DFT results

Task: estimate the DFT-LDA result for an antiparallel bilayer of WSi2N4 in AbBcBbA AcCbCcA stacking (sites lettered from the bottom, anions in capitals) (remark: not checked against measurements).
Answer: energy relative to AbBcBbA BaAcAaB stacking 61.97 meV per unit cell and interlayer distance between facing atomic planes 3.604 Å